Calculated properties

1. BaPdNiZn in R3m: DFT-r2SCAN density of states within about 0.2 eV of the Fermi level 0.522 states/eV per atom, mean Fermi velocity 5.438 10⁵ m/s
2. LaRhGa, (10-10) slab, slab thickness of about 12 Å, surface indexed in the ordered cell: DFT-r2SCAN density of states within about 0.2 eV of the Fermi level 0.725 states/eV per atom
3. Ir2Rh3 in P21/m, (010) slab, film thickness 5.7 Å: DFT-PBEsol (remark: doubtful) density of states within about 0.2 eV of the Fermi level 1.467 states/eV per atom
4. Ni4InSb in Cmcm, (110) surface, 10.9 Å film: v2-sregTM density of states within about 0.2 eV of the Fermi level 0.705 states/eV per atom
5. ordered Zr0.8Ti0.2N in I4/m, (110) slab, film thickness 20.1 Å: HSE03 density of states within about 0.2 eV of the Fermi level 0.367 states/eV per atom
6. Rh2AgZn3 in Cmmm, (010) slab, film thickness 19.0 Å: vdW-DF3-opt1 density of states within about 0.2 eV of the Fermi level 0.258 states/eV per atom
7. LaRuNiGa2 in P4/nmm: DFT-PBEsol density of states within about 0.2 eV of the Fermi level 0.815 states/eV per atom
8. Mn4Al3, (001) slab, ~10 Å slab cut parallel to the {100} planes of the cubic parent structure: DFT-r2SCAN density of states within about 0.2 eV of the Fermi level 0.932 states/eV per atom
9. PtNiZn3 in C2/c: r2SCAN+rVV10 density of states within about 0.2 eV of the Fermi level 0.284 states/eV per atom
10. Ta5Nb4Pt in P4/mmm, (101) slab, film thickness 9.6 Å: DFT-r2SCAN density of states within about 0.2 eV of the Fermi level 0.921 states/eV per atom
11. La3FeAl3Si2 in P-62m: DFT (LDA) density of states within about 0.2 eV of the Fermi level 0.584 states/eV per atom
12. MoGeO2 in R-3m: BLYP density of states within about 0.2 eV of the Fermi level 0.338 states/eV per atom, mean Fermi velocity 6.193 10⁵ m/s